Calculated properties

- Zr₂MnZn (P4/mmm): DFT-r2SCAN PDOS(E_F) of zirconium 4d orbitals per eV per atom of Zr 0.84, PDOS(E_F) of manganese 3d orbitals per eV per atom of Mn 1.07, PDOS(E_F) of zinc 3d orbitals per eV per atom of Zn 0.012
- Mg₄PdAu₅ (P4/mmm): DFT-r2SCAN PDOS(E_F) of palladium 4d orbitals per eV per atom of Pd 0.35, PDOS(E_F) of gold 5d orbitals per eV per atom of Au 0.055
- SrCaPt₂Zn (Imm2): DFT-r2SCAN PDOS(E_F) of strontium 4d orbitals per eV per atom of Sr 0.47, PDOS(E_F) of calcium 3d orbitals per eV per atom of Ca 0.30, PDOS(E_F) of platinum 5d orbitals per eV per atom of Pt 0.16, PDOS(E_F) of zinc 3d orbitals per eV per atom of Zn 0.010
- SrCo₆As₄ (P-6m2): DFT-r2SCAN PDOS(E_F) of strontium 4d orbitals per eV per atom of Sr 0.15, PDOS(E_F) of cobalt 3d orbitals per eV per atom of Co 0.80, PDOS(E_F) of arsenic 4s orbitals per eV per atom of As 0.029, PDOS(E_F) of arsenic 4p orbitals per eV per atom of As 0.23